Simulation summary

| Formula | Space group | System | measured | Theory | Remark | Result |
|---|---|---|---|---|---|---|
| W3VS7Se | P3m1 | ε_biax = +1.2% in the (0001) plane | - | LDA | - | magnetic moment 0.04 μB/atom |
| ferrite (Fe) | - | +2% equibiaxial strain in (001), other strain components zero | unstrained Fe (bcc, Im-3m): ordered moment 2.2 μB (for Fe, 0 K, neutron diffraction) | PBE | - | density of states within about 0.2 eV of the Fermi level 1.008 states/eV per atom; mean Fermi velocity 3.743 10⁵ m/s; largest spin moment on one atom 2.263 μB; mean in-plane stress, positive in tension 7.640 GPa |
| ordered Mg0.5Zn0.5Te | R3m | under 0.5 GPa | - | PBE0@PBE | - | computed smallest direct gap 2.948 eV |
| Nb3AsP2 | C2 | +2.4% equibiaxial strain in (100), other strain components zero | - | PBEsol | - | energy relative to the unstrained cell 24.81 meV/atom; mean in-plane stress, positive in tension 9.708 GPa |
| SnTiO3 | Amm2 | - | - | r2SCAN | - | electron effective mass 1.11 m_e |
| L12 Fe3Pt | Pm-3m | - | saturation moment per atom 2.24 μB (Cu3Au type, 0 K, ordered state) | PBEsol | - | magnetic moment 2.02 μB/atom |
| CdInGaSe4 | I-4 | ε_biax = -1.5% in the (110) plane | - | r2SCAN | - | lattice constant c 11.24 Å; density 5.410 g/cm³; mean distance to the nearest neighbour 2.476 Å; shortest distance from Se to its first shell of neighbours 2.412 Å; longest distance from Se to its first shell of neighbours 2.665 Å; strain normal to the (110) plane 0.911 % |
| fcc Al | - | -3.6% equibiaxial strain in (110), other strain components zero | unstrained Al (Fm-3m): band gap 0 eV (a metal, no gap) | LDA | - | computed band gap 0.00 eV |
| Mg6SeTe5 | P3m1 | shear strain of +5.4% between the [1-100] and [0001] directions | - | HSEsol | - | computed band gap 2.67 eV |
| Tl2Se | - | sheet | - | WC | - | electron affinity 3.30 eV |
| Zn3SSeTe | P3m1 | ε_biax = +1.5% in the (0001) plane | - | Stillinger-Weber (force field) | - | energy relative to the unstrained cell 6.089 meV/atom; mean in-plane stress, positive in tension 2.624 GPa |
| HfCoNiSi2 | I-4m2 | ε_biax = +3.6% in the (110) plane | - | RPBE | - | magnetic moment 0.12 μB/atom |
| ordered InP0.75Sb0.25 | R3m | - | - | r2SCAN | without LO-TO splitting | highest zone-center phonon 323 cm-1 |
| YGa2Al3N6 | Cm | - | - | PET-OMat-S (machine-learned potential) | - | formation energy -1.06 eV/atom |
| SrMn2P2 | P-3m1 | - | - | r2SCAN | - | density of states within about 0.2 eV of the Fermi level 0.596 states/eV per atom; spin polarisation near the Fermi level -8.39 %; largest spin moment on one atom 2.606 μB |
| ordered BaZr0.5Ti0.5S3 | P-3m1 | ε_biax = -3.6% in the (11-20) plane | - | PET-OMat-S (machine-learned potential) | - | volume 23.7 Å³/atom |
| α-NiS | P63/mmc | - | - | WC | - | density of states within about 0.2 eV of the Fermi level 0.668 states/eV per atom; mean Fermi velocity 3.315 10⁵ m/s |
| Sr2BiNbO6 | P4/mmm | - | - | optB86b-vdW | doubtful: it includes the strain energy of another functional's geometry | formation energy -2.44 eV/atom |
| ordered Ni2In0.5Ga0.5Sn | Pmmm | - | - | PBE | doubtful: it includes the strain energy of another functional's geometry | formation energy -0.09 eV/atom |
| ordered Pd2Si0.5Ge0.5 | P-6m2 | - | - | RPBE | - | volume 15.2 Å³/atom |
| NaO3Cl | P21/m | - | NaO3Cl (P213): formation enthalpy -0.725 eV/atom (291 K) | rSCAN | - | formation energy -0.76 eV/atom |
| Ti4Co7Ge6 | Im-3m | - | - | PBE | doubtful | density of states within about 0.4 eV of the Fermi level 0.638 states/eV per atom |
| Hf2ZrSe4Te2 | P3m1 | - | - | WC | - | density of states within about 0.2 eV of the Fermi level 0.206 states/eV per atom |
| zincospiroffite (Zn2Te3O8) | - | - | - | PBEsol | doubtful | hole mass (harmonic mean over directions) 4.460 m_e |
| Sc2InGaO6 | R3 | - | - | PBE | doubtful | hole mass (harmonic mean over directions) 1.978 m_e |
| ordered MgTi0.5Zr0.5O3 | R3 | - | - | RPBE | doubtful: it includes the strain energy of another functional's geometry | formation energy -2.83 eV/atom |
| Si | Pm-3m | - | Si (Fd-3m): shear modulus 65 GPa (single crystal, approximate), Young's modulus 162 GPa | vdW-DF-cx | - | density of states within about 0.2 eV of the Fermi level 0.437 states/eV per atom; mean Fermi velocity 13.21 10⁵ m/s; shear modulus (Hill average) 29.57 GPa; Young's modulus (Hill average) 80.45 GPa; elastic constant C11 207.9 GPa; elastic constant C12 40.21 GPa |
| wurtzite GaSb | - | - | GaSb (zincblende, F-43m): shear modulus 35.4 GPa (isotropic polycrystal average), Young's modulus 88 GPa (isotropic polycrystal average) | PBE+D3 | - | shear modulus (Hill average) 29.26 GPa; Young's modulus (Hill average) 73.26 GPa; elastic constant C11 92.10 GPa; elastic constant C12 32.34 GPa; elastic constant C13 21.28 GPa; elastic constant C33 109.0 GPa |
| Si3C | P3m1 | under 1.5 GPa | - | GFN1-xTB (tight binding) | - | volume 16.1 Å³/atom |
| ordered W0.25Mo0.75Se0.25Te1.75 | P3m1 | - | - | rev-vdW-DF2 | - | volume 24.7 Å³/atom |
| CdMnTe2 | I-42d | under 1.5 GPa | - | PBEsol | - | largest spin moment on one atom 4.197 μB; enthalpy relative to the P3m1 structure -12.85 meV/atom |
| ordered PbHf0.5Zr0.5O3 | Fm-3m | lattice parameters set to Pb2HfTiO6 values | - | SCAN | - | electron effective mass 0.27 m_e |